Calculated properties

Formula & Space group & Case & Method & Remark & Result \\
\hline
CHOH adsorbed on Ru(0001) precovered with 2,3-dimethylbutadiene at 1.3 molecules per nm² & - & 1.59 nm² cell, dmbd: 2,3-dimethylbutadiene & optB88-vdW//rev-vdW-DF2 & the same calculation in rev-vdW-DF2 missed its lab check on clean surfaces; an adsorbed state may be short-lived & formation energy (gas-phase references: CH4, H2O, H2) 1.23 eV \\
O vacancy with 2 of its neighboring O swapped for 2 N, near the a-HfO2/a-In2O3 interface & - & z = 1.0 Å into amorphous HfO2, with z = 0 at interface 1 & HISS & one site in one model; one charge is only metastable; involves a charge at which two N have bonded as N2 or its anion; the defect moves or rebonds away from this site; includes a wider rearrangement of the stack; the same calculation in HSE06 missed its lab check & thermodynamic transition level ε(+3/+2) relative to the valence band maximum of amorphous In2O3 3.05 eV; thermodynamic transition level ε(+2/+1) relative to the valence band maximum of amorphous In2O3 4.38 eV; thermodynamic transition level ε(+2/0) relative to the valence band maximum of amorphous In2O3 3.72 eV \\
amorphous InZnO_x (In/Zn = 1/2) & - & O atom (neighbours In at 2.08 Å (which has 5 O), In at 2.15 Å (6 O), In at 2.16 Å (6 O); 2.51 Å from the defect) at interstitial H (charge -1; as H on metal; nearest metals In at 1.9 Å, Zn at 2.0 Å, In at 2.2 Å, In at 3.2 Å and In at 3.2 Å) & HSE06 ΔSCF on r2SCAN geometries & not checked against measurements; a learned potential made the glass; usually not the lowest form at this charge; without the cell's charged background, about 0.2 eV higher per unit of positive charge & O 1s chemical shift in binding energy, referenced to the average of all O sites in the defect-free film -1.07 eV \\
elementary step Rh(CH2CHCH2)(CO)2* + O* ⟶ Rh(CH2CHCH2)(CO)* + CO2* on O-precovered Rh(111) at 7.9 O per nm² & - & 1.01 nm² surface supercell & rev-vdW-DF2 & this method missed its lab check on clean surfaces' barriers; the layer rearranges into a higher form than its reference, and a lower one may exist; the search may have missed a lower arrangement of the layer & activation energy relative to the separately adsorbed reactants 1.33 eV \\
ordered Hf0.5Zr0.5O2 & Pc, monoclinic & Ta_Hf-N_O associate, polar orthorhombic phase, Hf and Zr in alternate (001) planes, charge -1, spin 1/2, on the O site with 2 Hf and 2 Zr at a mean 2.19 Å, about C1 symmetry, nucleus: Zr with 7 O at 2.04 to 2.25 Å, 3.46 Å from the atom with the most spin & HSE06 & hardly checked against measurements for such a metal; the isotropic part is numerically unsure by about 3 MHz; the isotropic part lacks core polarization & ⁹¹Zr principal hyperfine coupling constant of smallest magnitude -11.1 MHz; A(⁹¹Zr) principal value (middle in magnitude) -12.2 MHz; ⁹¹Zr hyperfine interaction tensor eigenvalue of greatest magnitude -13.2 MHz \\
amorphous GaZnO_x (Ga/Zn = 5/1) & - & O atom (bonded to 3 Ga; 3.04 Å from the defect) at interstitial H (charge +1; as a hydroxyl; nearest metals Ga at 2.3 Å, Zn at 2.3 Å, Ga at 2.7 Å, Ga at 3.0 Å and Ga at 3.6 Å) & r2SCAN & not checked against measurements; a learned potential made the glass; without the cell's charged background, about 0.2 eV higher per unit of positive charge; with the core hole its sign may differ & initial-state chemical shift of the O 1s binding energy from its mean in the defect-free film -0.38 eV; O 1s binding energy shift without final-state effects, relative to the same atom in the absence of the defect 0.05 eV \\
m-HfO2 (P21/c) with 3.12% S on the anion sublattice & - & Hf32O62S2 cell at its equilibrium lattice parameters & r2SCAN & not checked against measurements & relative energy with respect to the ferroelectric Pca2_1 phase -64.2 meV per formula unit \\
a-InGaZnO (In:Ga:Zn = 3:1:2) & - & O atom (bonded to 3 In and 1 Zn; 2.59 Å from the defect) at an O vacancy holding two H (charge 0; as two H on metals; the missing O was bonded to 1 In and 2 Zn; nearest metals Zn at 2.0 Å, In at 2.0 Å, Zn at 2.3 Å, In at 3.2 Å and Ga at 3.5 Å) & HSE06 on r2SCAN geometries & such values missed their lab check; a learned potential made the glass & ¹⁷O quadrupolar coupling constant C_Q 2.22 MHz \\
excess Ag atom in non-crystalline In2O3 & - & charge state +2, averaged over cells & r2SCAN & a learned potential made the glass; charge or spin leaves the guest in some cells & Bader charge of Ag at the transition state of migration 0.57 e; total magnetic moment at the transition state of migration 1 μ_B; distance from Ag to its nearest atom at the transition state of migration 2.12 Å; distortion energy of the amorphous matrix at the saddle point for migration 3.50 eV \\
a-InGaZnO (In:Ga:Zn = 4:1:1) & - & H atom (neighbours In at 2.07 Å (which has 5 O), In at 2.12 Å (4 O), In at 2.14 Å (4 O); nearest O at 2.73 and 2.73 Å) at an O vacancy holding two H (charge +2; as one H on metal and a hydroxyl; the missing O was bonded to 3 In; nearest metals In at 2.1 Å, In at 2.1 Å, In at 2.2 Å, In at 3.0 Å and In at 3.5 Å) & r2SCAN & such values missed their lab check, which had only other elements; a learned potential made the glass; the structure isn't a minimum in HSE06 & ²H quadrupole coupling constant C_Q -0.027 MHz; electric field gradient asymmetry parameter 0.66 \\
(110)-oriented silicon with hydrogen surface termination outside the reaction site & - & band of the bend of SiH bonded to Ge and two Si (2 modes per cell) beside the reacting site before the step B2H6(g) → BH3* + BH3(g) (at two bonded surface atoms (bare Ge and bare Ge)), 1.3 nm² supercell & rev-vdW-DF2 & - & ω_harm (intensity-weighted mean) 595 1/cm \\
gaseous ZnMe(iBu) & - & name: isobutyl(methyl)zinc & G0W0@ωB97X-D3(BJ)//ωB97X-D3(BJ) & not checked against measurements & negative of the energy of occupied level 2 relative to vacuum, counted from the highest, degenerate levels grouped 11.0 eV; negative of the energy of occupied level 3 relative to vacuum, counted from the highest, degenerate levels grouped 11.6 eV; negative of the energy of occupied level 4 relative to vacuum, counted from the highest, degenerate levels grouped 12.3 eV; negative of the energy of occupied level 5 relative to vacuum, counted from the highest, degenerate levels grouped 12.8 eV; negative of the energy of occupied level 6 relative to vacuum, counted from the highest, degenerate levels grouped 13.4 eV; negative of the energy of occupied level 7 relative to vacuum, counted from the highest, degenerate levels grouped 13.7 eV \\